r²SCAN+rVV10 run on (101)-oriented alpha-cristobalite SiO2 with 4.9 Q3 Si-OH surface sites per nm², band of the Hf-O stretch of OH bonded to Hf (mixed with the motion of the slab's own bonds; Hf-O stretch of O bonded to Hf and Si; 2 modes per cell) at the reacting site after the step O-Hf(C5H5)2Cl* + H2O → O-Hf(C5H5)2(OH)* + HCl (earlier: HfCp2Cl2 binds at O-H and loses Cl as HCl), 1.6 nm² cell (remark: such values missed their lab check in r2SCAN+rVV10; the product may have lower forms; less sure, as it couples to atoms that were held) finished: harmonic wavenumber of the band's lowest mode = 553 cm-1, harmonic wavenumber of the band's highest mode = 561 cm-1
binary-encounter-Bethe (BEB) theory on G0W0 levels//ωB97X-D3(BJ) run on gaseous Ir(EtCp)2, name: bis(ethylcyclopentadienyl)iridium (remark: not checked against measurements) finished: total electron-impact ionization cross section at 8 eV = 1.16 Å², total electron-impact ionization cross section at 10 eV = 3.38 Å², total electron-impact ionization cross section at 12 eV = 5.87 Å², total electron-impact ionization cross section at 15 eV = 11.3 Å², total electron-impact ionization cross section at 20 eV = 21.0 Å², total electron-impact ionization cross section at 30 eV = 34.6 Å²
r²SCAN with half a core hole run on amorphous InGaZnO4 quenched at 3 K/ps, O atom (neighbours Zn at 2.06 Å (which has 4 O), In at 2.11 Å (6 O), In at 2.23 Å (6 O), In at 2.29 Å (6 O)), defect-free, quenched sample 8, 1 eV broadening, energy scale calibrated to ZnO's measured peak (remark: such values missed their lab check; a learned potential made the glass) finished: onset of the O K-edge absorption (where the cross-section reaches 0.25 Mb) = 531.28 eV, centroid of the O K-edge absorption (over 528 to 548 eV) = 538.21 eV, peak energy of the O K-edge absorption (1st of 2 peaks) = 533.2 eV, peak energy of the O K-edge absorption (2nd of 2 peaks) = 538.7 eV
r²SCAN-D4//ωB97X-D3(BJ) run on gas-phase proton-transfer reaction SiH(CH3)3 + HBr → SiBr(CH3)3 + H2 finished: reaction enthalpy at 298 K = -103.5 kJ/mol
rev-vdW-DF2 run on otherwise hydrogen-saturated 2×1 silicon (001) surface, band of the wag of GeH2 bonded to two Ge (mixed with the bend of SiH bonded to Ge and two Si; one mode per cell) at the reacting site after the step Ge2H6(g) → Ge2H5* + H* (at the two atoms of one dimer (bare Si and bare Ge)), 2.4 nm² cell (remark: not checked against measurements; the product may have lower forms) finished: infrared intensity (per cell, field normal to the surface) = 21 km/mol
ωB97M-V//ωB97X-D3(BJ) run on product complex of the gas-phase protolysis NbCp(CO)4 + HI → NbI(CO)4 + CpH, singlet (remark: not checked against measurements) finished: enthalpy at 298 K relative to the separated reactants = -8.0 kJ/mol
r²SCAN+rVV10 run on normal C-C bond near the interface between SiO2 and the polar faces of 4H-SiC (model 4), 1.1 Å into the 4H-SiC from interface 1, the Si face, (0001), of 4H-SiC against SiO2, total charge 0, reaction: C-C + H2S → C-SH + H-C (remark: one path at one site in one model; an end point may not be fully relaxed; more than one step, with one saddle converged; not checked against measurements) finished: forward barrier = 3.02 eV
GGA-PBEsol run on W at the Σ17 (410)[001] symmetric tilt grain boundary in fcc Cu, one solute atom per 0.79 nm² (remark: only its sign in r2SCAN was checked against measurements) finished: Rice-Wang change in the work of separation per solute atom (negative if embrittling) (solute at its most stable site on either fracture surface) = 0.29 eV
PW6B95-D3(BJ)//ωB97X-D3(BJ) run on the gas-phase oxidative addition Pt(CH3)2(CO)2 + HI → PtH(CH3)2I(CO)2 (remark: the same calculation in ωB97M-V missed its lab check on transition metals' reaction enthalpies; the path may end in a higher isomer of the product) finished: reaction enthalpy at 298 K = -10.7 kJ/mol
r²SCAN with a full core hole run on amorphous In-Ga-Zn-O (In:Ga:Zn = 2:1:3), O atom (neighbours Zn at 2.01 Å (which has 4 O), In at 2.14 Å (5 O), In at 2.14 Å (5 O), In at 2.37 Å (5 O)), defect-free, quenched sample 2, 1 eV broadening, energy scale calibrated to ZnO's measured peak (remark: such values missed their lab check; a learned potential made the glass) finished: onset of the O K-edge absorption (where the cross-section reaches 0.25 Mb) = 531.63 eV, centroid of the O K-edge absorption (over 528 to 548 eV) = 538.00 eV, peak energy of the O K-edge absorption (1st of 3 peaks) = 533.0 eV, peak energy of the O K-edge absorption (2nd of 3 peaks) = 536.9 eV, peak energy of the O K-edge absorption (3rd of 3 peaks) = 538.8 eV
r²SCAN ΔSCF run on metal-insulator-metal stack (monoclinic HfO2(001), Ti3AlC(001) electrodes), Al atom (bonded to 7 Ti at 2.72 to 2.90 Å, 1 Al at 2.74 Å and 1 Hf at 3.35 Å; bonded to the added Al; in the electrode's outer plane) at Al on Ti's site (in the electrode's outer plane) in a stack (remark: atoms' shifts narrowly missed their lab check; one small model of the interface; the stack's own moments are left out; the frozen core made Al's shifts 12% off in test molecules) finished: core-level Al 2p binding-energy shift (relative to the same atom without the defect) = 0.19 eV
HSE06 on r²SCAN geometries run on amorphous In-Ga-Zn-O (In:Ga:Zn = 3:1:1), O atom (neighbours Ga at 1.77 Å (which has 5 O), Ga at 1.82 Å (5 O); 2.56 Å from the defect) at interstitial H (charge -1; as H on metal; nearest metals In at 1.8 Å, In at 2.2 Å, In at 2.8 Å, Ga at 3.6 Å and In at 3.6 Å) (remark: such values missed their lab check; a learned potential made the glass; the structure isn't a minimum in HSE06; usually not the lowest form at this charge; includes a lasting rearrangement of the glass; the sign means little, as η is near 1) finished: quadrupole coupling C_Q of ¹⁷O = -5.54 MHz, field-gradient asymmetry η = 0.96
HISS run on Al on Hf's site near the interface of monoclinic HfO2(001) on amorphous SiO2, 0.6 Å into the monoclinic HfO2 from interface 2, at a site bonded to 7 O (remark: one site in one model; involves a charge at which the stack's own anions bond to each other; the same calculation in HSE06 missed its lab check) finished: transition level above valence band of monoclinic HfO2 (+1/0) = 1.60 eV
rev-vdW-DF2//r²SCAN+rVV10 run on bare W(110), reaction Co(C5H5)(CO)* → Co(C5H5)* + CO* (further dissociation; following CoCp(CO)2 → Co(C5H5)(CO)* + CO*; the grafted Co is bonded to four W of the surface), 1.13 nm² cell (remark: not checked against measurements; its electronic state is in doubt) finished: reaction energy = 0.45 eV, reaction energy (to the product, at the best site found) = 0.03 eV
r²SCAN on r²SCAN+rVV10 geometries run on pristine GaAs (110) facet, C atom (in C2H6Al; bonded to 3 H and Al; C-Al 1.97 Å) of the adsorbed product of the step AlMe3 → AlMe2* + Me*, coverage 0.74 per nm² (remark: the product may have lower forms) finished: Bader charge of C (ground state) = -0.71 e, Bader charge of C (with the core hole, counting its charge) = -1.41 e, adsorbate's gain of Bader electrons with the core hole (which overstates the charge transfer) = 0.21
r2SCAN meta-GGA run on InP, Sn-Mg pair (Sn_In–Mg_In), charge 0, atom: P with 1 Sn at 2.50 Å, 1 Mg at 2.55 Å and 2 In at 2.58 Å, 2.5 Å from the defect finished: Bader charge of P (ground state) = -1.02 e, change in the Bader charge of P (from the perfect crystal) = -0.20 e
r²SCAN+rVV10 run on hydroxylated m-HfO2(001) with 7.6 bridging OH/nm², band of the antisymmetric Hf-O stretch of OH bonded to two Hf (mixed with the antisymmetric Hf-O stretch of O bonded to two Hf and Mo; 2 modes per cell) at the reacting site before the step O-H* + O-MoO2Cl* → (O)2MoO2* + HCl (earlier: MoO2Cl2 binds at O-H and loses Cl as HCl), 1.1 nm² cell (remark: not checked against measurements; less sure, as it couples to atoms that were held) finished: infrared intensity (per cell, field normal to the surface) = 8.0 km/mol
r2SCAN meta-GGA run on SiC in P63mc, #186, Ge on Si's site at the Si core of the basal 30° Shockley partial, 4H polytype, Burgers vector 1/3⟨1-100⟩, line along ⟨11-20⟩, glide plane (0001), core structure: glide set, with its core atoms paired along the line, one defect per 12.3 Å of line finished: distance from Ge to its nearest atom (at the core, charge 0) = 1.92 Å, Löwdin charge of Ge (at the core, charge 0) = 0.60 e, distance of its best site from the core's centre (charge 0) = 0.4 Å, excess Voronoi volume of its best site in the clean core (charge 0) = 11.1 %
transition-state theory on HSE06-D3(BJ)//r²SCAN+rVV10 run on β-Si3N4(0001) with 6.0 NH2 and 6.0 NH per nm², etch step (*N)2(*NH)HfF + HF(g) → (*N)2HfF2···*NH2 (HF adding across the Hf-N back bond (to *NH); Hf in place of the reacting Si atom; the site also has a dative bond to *NH), 1.50 nm² cell (remark: r2SCAN+rVV10 missed its lab check on barriers) finished: log10 of the rate of crossing the barrier in s⁻¹ (from the gas at 1 Torr, per free site, 250 °C) = 2.6, log10 of the rate of crossing the barrier in s⁻¹ (from the gas at 1 Torr, per free site, 600 °C) = 2.9, log10 of the rate constant of crossing the barrier in s⁻¹ (from the adsorbed state, 25 °C) = 0.9, log10 of the rate constant of crossing the barrier in s⁻¹ (from the adsorbed state, 250 °C) = 6.3, log10 of the rate constant of crossing the barrier in s⁻¹ (from the adsorbed state, 600 °C) = 9.1
rev-vdW-DF2 run on fully H-covered Ge(111) surface (one terminal H per first-layer Ge), band of the antisymmetric Hf-N stretch of N bonded to two C and Hf (mixed with the rock of CH3 bonded to N; symmetric N-C stretch of CH3 bonded to N; 2 modes per cell) at the reacting site after the step Ge-H* + Hf(NMe2)4 → Ge-Hf(NMe2)3* + HNMe2, 1.2 nm² cell (remark: the product may have lower forms) finished: mean length of the stretching bonds = 2.018 Å
ωB97X-D3(BJ) run on reactant complex (RC) of the protolysis SiH3N(CH3)2(g) + CH3C(O)OH(g) → SiH3OC(CH3)(O)(g) + HN(CH3)2(g), singlet finished: Si-N distance (bond that the reaction breaks) = 1.74 Å, Si-N Mayer bond order (bond that the reaction breaks) = 1.01, H-O distance (bond that the reaction breaks) = 1.01 Å, H-O Mayer bond order (bond that the reaction breaks) = 0.89, Si-O distance (bond that the reaction forms) = 3.66 Å, Si-O Mayer bond order (bond that the reaction forms) = 0.00
PBEsol (partly with r²SCAN force constants) + T-matrix and Boltzmann transport run on β-Ga2O3 in C2/m, interstitial P, charge +5, no free-carrier scattering, 1e20 defects/cm³ (remark: the same calculation in r2SCAN missed its lab check on dopants that give free carriers; the defect's scattering is probably a little low; the longest shear waves are probably too slow; rough, as a distortion around the defect is nearly unstable) finished: mean phonon-defect scattering rate (1 THz) = 410 ns⁻¹
optB88-vdW//rev-vdW-DF2 run on reaction Zr(CH3CH(CH2)CH3)F3* → Zr(CH3C(CH2)CH3)F3* + H* on Al-terminated D023-ZrAl3(110) (remark: the same calculation in rev-vdW-DF2 missed its lab check; the barrier may be too low, as DFT didn't follow the whole path) finished: activation barrier from the adsorbed reactant = 0.38 eV
r²SCAN+rVV10 run on GaN(10-10) with all Ga on-top sites singly occupied by NH2 and all N on-top sites by H, band of the antisymmetric N-H stretch of weakly hydrogen-bonded NH2 bonded to Ga and Hf (one mode per cell) at the reacting site after the step N-H* + HfCl4 → N-HfCl3* + HCl, 1.0 nm² cell (remark: the product may have lower forms; rough for a hydrogen-bonded group) finished: anharmonic wavenumber (Morse estimate) = 3313 cm-1
HSE06 hybrid DFT run on wurtzite BeO doped with 25% Zn on the cation sites, stress-free, one quasi-random Be36Zn12O48 cell (remark: not checked against measurements) finished: longitudinal sound speed along c at open circuit = 9.59 km/s
r²SCAN ΔSCF on r²SCAN+rVV10 geometries run on TiO2(001) (anatase, hydroxylated, terminal OH at 4.7 nm⁻²), O atom (in C2H3O2; bonded to C, and to Ti of the surface) of the adsorbed product of the step OH* + AcOH → OAc* + H2O, coverage 0.78 per nm² (remark: the real surface's full reconstruction is left out; the product may have lower forms) finished: core-level O 1s binding energy (from the vacuum level of the adsorbate-free surface, calibrated to one measured line) = 537.40 eV, core-level O 1s binding-energy shift (relative to the substrate's own line) = 1.75 eV, initial-state part of the O 1s shift (relative to the substrate's own line) = 0.54 eV, final-state (screening) part of the O 1s shift (relative to the substrate's own line) = 1.21 eV
PBEsol with a finer k-mesh on r²SCAN+rVV10 geometries run on a shorted capacitor of wurtzite GaN (0001) between NbO2-ended SrNbO3(001) electrodes, 8 cation planes thick, cubic perovskite SrNbO3 strained to fit the film, single domain (remark: the same calculation in r2SCAN+rVV10 missed its lab check; an interface reacted; sensitive to the k-mesh; includes any change in the interface's bonding) finished: change in the electron barrier on polarization switching (pointing away from the electrode minus toward it) = -0.13 eV
r²SCAN+rVV10 run on ordered Mg0.5Zn0.5Se in P-4m2, #115, vanadium substituting for Zn, an ordered alloy finished: distance from the V atom to its nearest neighbour, Se (charge +1) = 2.46 Å, displacement of the V atom from the lattice site (charge +1) = 0.00 Å, distance from the V atom to its nearest neighbour, Se (charge 0) = 2.54 Å, displacement of the V atom from the lattice site (charge 0) = 0.15 Å
GGA-PBEsol run on Mo substituting for Ti at the (113) twin boundary in C54 TiSi2, one solute atom per 0.72 nm², with a the shortest axis and c the longest (remark: not checked against measurements) finished: segregation energy from a substitutional site in bulk TiSi2 (negative if bound) (most stable site) = 0.00 eV
rev-vdW-DF2 run on Hf(N(CH3)2)3(NH) adsorbed on Hf/N-terminated HfN(100) finished: shortest bond from adsorbate Hf to surface N = 2.31 Å, shortest bond from adsorbate Hf to surface Hf = 3.19 Å, shortest bond from adsorbate N to surface Hf = 2.09 Å, longest Hf-N bond length within the adsorbate = 2.33 Å, longest C-N bond length within the adsorbate = 1.47 Å
RPBE//r²SCAN+rVV10 run on a-Si2N2O (1.7 NH2 nm⁻², 3.4 OH nm⁻², 3.4 NH nm⁻²), etch step (*N)(*O)2Si(NH2) + HF(g) + NH3(g) → (*N)(*O)2SiF + NH3(g) + NH3(g) (HF replacing NH2, with NH3 as the proton's relay), at the Si that starts bonded to O at 1.63, O at 1.64, N at 1.71 and N at 1.72 Å, whose 1.71 Å bond breaks, 1.18 nm² cell (remark: r2SCAN+rVV10 missed its lab check on barriers; a higher saddle may lie on the way; a proton is already shared or passed in the adsorbed state; its edge-sharing tetrahedra may be unusually reactive; one patch of a glass that a learned potential made; one site of one small amorphous model; other bonds change too; the saddle covers only a later part of the step; the saddle may be that of another motion; the surface is metastable, as it has a lower form) finished: activation barrier (from the adsorbed state) = 0.38 eV
HSE06 hybrid DFT run on HfZrO4 in Pc, Si on Hf's site next to Sr on Hf's site, polar orthorhombic phase, Hf and Zr in alternate (001) planes, charge -1, spin 1/2, about C1 symmetry, nucleus: Zr with 7 O at 2.06 to 2.34 Å, 2.15 Å from the atom with the most spin (remark: this charge is never the stable one; the isotropic part is numerically unsure by about 3 MHz; the isotropic part lacks core polarization) finished: principal ⁹¹Zr hyperfine value (smallest in size) = 2.61 MHz, principal ⁹¹Zr hyperfine value (middle in size) = 3.19 MHz, principal ⁹¹Zr hyperfine value (largest in size) = -5.50 MHz